[r²SCAN on HSE06 geometries] indium gallium zinc oxide (InGaZnO4) (P2/m), N-Zn pair (N_O–Zn_Ga), Ga and Zn ordered in rows, charge +1, spin 1/2, on the O site with 2 Ga and 2 Zn at a mean 1.99 Å, about Cs symmetry, nucleus: In with 5 O at 2.10 to 2.17 Å, 4.1 Å from the atom with the most spin, mean of 2 alike (remark: this charge is never the stable one): quadrupolar coupling constant CQ of ¹¹⁵In = 255 MHz, spin density integrated over the atom's Voronoi cell = 0.001 electrons